Computed values

trigonal Al1 Ga1 In1 N3 [P3m1], -2% isotropic strain within the (11-20) plane by PET-OMat-S (machine-learned potential) -> energy relative to the unstrained cell 11.07 meV/atom, mean in-plane stress, positive in tension -6.990 GPa
orthorhombic Cd1 O4 Sn3 [Amm2], +2% isotropic strain within the (001) plane by rVV10 -> energy relative to the unstrained cell 5.073 meV/atom, mean in-plane stress, positive in tension 2.135 GPa
monoclinic Br1 Ca4 Cl1 H6 [C2/m], +1.5% isotropic strain within the (010) plane by SevenNet-0 (machine-learned potential) -> energy relative to the unstrained cell 1.379 meV/atom, mean in-plane stress, positive in tension 0.981 GPa
orthorhombic Ba2 O5 W1 [Pnma], uniaxially strained by +2% along [001] by DFT-PBEsol -> energy relative to the unstrained cell 2.240 meV/atom, uniaxial stress, positive in tension 2.386 GPa
cubic Au1 Bi1 Ca2 [Fm-3m], -0.75% isotropic strain within the (001) plane by revTPSS -> energy relative to the unstrained cell 1.095 meV/atom, mean in-plane stress, positive in tension -0.796 GPa
trigonal ordered Sc0.5Ga0.5N [P3m1], uniaxially strained by -3% along [1-100] by DFT (LDA) -> energy relative to the unstrained cell 6.463 meV/atom, uniaxial stress, positive in tension -5.428 GPa
wurtzite GaP [P63mc], +1.6% uniaxial strain along [11-20], other dimensions held by DFT (LDA) -> energy relative to the unstrained cell 2.531 meV/atom, uniaxial stress, positive in tension 2.590 GPa
tetragonal Al2 Ca1 Te4 [P4/nbm], (001) in-plane biaxial strain of +1%, no out-of-plane cell relaxation by SevenNet-l3i5 (machine-learned potential) -> energy relative to the unstrained cell 1.073 meV/atom, mean in-plane stress, positive in tension 0.523 GPa
orthorhombic Cl1 I2 Li3 [Imm2], -0.75% isotropic strain within the (001) plane by DFT-r2SCAN -> energy relative to the unstrained cell 0.170 meV/atom, mean in-plane stress, positive in tension -0.130 GPa
10H-zinc sulfide, -2.4% isotropic strain within the (0001) plane by DFT-r2SCAN -> energy relative to the unstrained cell 11.82 meV/atom, mean in-plane stress, positive in tension -4.144 GPa
In4Al2NSbAs4 [Pm], +1% uniaxial strain along [100] by PBE0-1/3 -> energy relative to the unstrained cell 0.724 meV/atom, uniaxial stress, positive in tension 0.905 GPa
In2GaAlSb3As [P1], -2% biaxial strain in the (001) plane by DFT-r2SCAN -> energy relative to the unstrained cell 6.322 meV/atom, mean in-plane stress, positive in tension -1.719 GPa
trigonal ordered Ge0.25Si0.75 [P3m1], (0001) in-plane biaxial strain of +2.4%, no out-of-plane cell relaxation by LAK -> energy relative to the unstrained cell 17.05 meV/atom, mean in-plane stress, positive in tension 5.132 GPa
orthorhombic Br1 I2 La1 [Cmcm], (010) in-plane biaxial strain of +3%, no out-of-plane cell relaxation by rVV10 -> energy relative to the unstrained cell 14.02 meV/atom, mean in-plane stress, positive in tension 1.871 GPa
trigonal Cd1 Mg1 S1 Se1 [P3m1], -1.5% isotropic strain within the (0001) plane by DFT (LDA) -> energy relative to the unstrained cell 3.300 meV/atom, mean in-plane stress, positive in tension -1.414 GPa
monoclinic I2 Se2 Zr1 [C2/m], +2% isotropic strain within the (001) plane by r2SCAN+D3(BJ) -> energy relative to the unstrained cell 5.453 meV/atom, mean in-plane stress, positive in tension 1.300 GPa
Lu2BiSbO6 [R3], +1% biaxial strain in the (0001) plane, other dimensions held by MS-B86bl (remark: doubtful) -> energy relative to the unstrained cell 1.892 meV/atom, mean in-plane stress, positive in tension 2.146 GPa
rhombohedral ordered In0.25Al0.75N [R3m], (0001) in-plane biaxial strain of +3.6%, no out-of-plane cell relaxation by CHGNet 0.3.0 (machine-learned potential) -> energy relative to the unstrained cell 34.04 meV/atom, mean in-plane stress, positive in tension 11.40 GPa
cubic strontium hexafluorogermanate [Fm-3m], +1.2% isotropic strain within the (111) plane by rev-vdW-DF2 -> energy relative to the unstrained cell 0.459 meV/atom, mean in-plane stress, positive in tension 0.403 GPa
monoclinic K1 S2 Sb1 [C2/c], uniaxially strained by +0.75% along [010] by DFT-PBEsol -> energy relative to the unstrained cell 0.066 meV/atom, uniaxial stress, positive in tension 0.098 GPa
wurtzite ZnO [P63mc], +0.5% uniaxial strain along [1-100] by PET-OMAD-S+D3(BJ) (machine-learned potential) -> energy relative to the unstrained cell 0.085 meV/atom, uniaxial stress, positive in tension 0.500 GPa
orthorhombic Al1 B2 N3 [Imm2], +1% isotropic strain within the (010) plane by DFT-r2SCAN -> energy relative to the unstrained cell 2.859 meV/atom, mean in-plane stress, positive in tension 6.743 GPa
rhombohedral Ag1 Al4 [R-3m], uniaxially strained by +2% along [11-20] by PET-OMAD-S (machine-learned potential) -> energy relative to the unstrained cell 1.596 meV/atom, uniaxial stress, positive in tension 1.524 GPa
trigonal Al1 Ga4 In1 Sb6 [P3m1], uniaxially strained by -4.5% along [11-20] by MACE-MPA-0 (machine-learned potential) -> energy relative to the unstrained cell 13.18 meV/atom, uniaxial stress, positive in tension -3.040 GPa
tetragonal Ge1 P4 Sn1 Zn2 [I-4], under +2.4% shear between [100] and [001] by DFT-r2SCAN -> energy relative to the unstrained cell 2.406 meV/atom, shear stress 1.513 GPa
orthorhombic Ge2 Nb1 Ta1 Zr2 [Immm], (001) in-plane biaxial strain of +3%, no out-of-plane cell relaxation by PET-OMat-S (machine-learned potential) -> energy relative to the unstrained cell 33.10 meV/atom, mean in-plane stress, positive in tension 8.618 GPa
beta-cristobalite silica [I-42d], +4.5% isotropic strain within the (100) plane by DFT-PBEsol -> energy relative to the unstrained cell 17.77 meV/atom, mean in-plane stress, positive in tension 4.117 GPa
rhombohedral LaAlO3 [R-3c], +2.4% uniaxial strain along [1-100] by PET-OMat-S (machine-learned potential) -> energy relative to the unstrained cell 5.110 meV/atom, uniaxial stress, positive in tension 6.433 GPa
zinc-blende cadmium telluride, uniaxially strained by +0.5% along [111] by Stillinger-Weber (force field) -> energy relative to the unstrained cell 0.158 meV/atom, uniaxial stress, positive in tension 0.298 GPa
monoclinic Ag2 S1 Se3 Si1 Zn1 [Cm], -0.8% isotropic strain within the (100) plane by DFT-r2SCAN -> energy relative to the unstrained cell 0.890 meV/atom, mean in-plane stress, positive in tension -0.761 GPa
triclinic Ag2 Br2 Hg1 I2 [P1], -0.75% isotropic strain within the (010) plane by DFT-PBEsol -> energy relative to the unstrained cell 0.209 meV/atom, mean in-plane stress, positive in tension -0.133 GPa
tetragonal Ag1 Co2 Ni3 [P4/mmm], +0.75% isotropic strain within the (001) plane by EAM (force field) -> energy relative to the unstrained cell 0.411 meV/atom, mean in-plane stress, positive in tension 0.738 GPa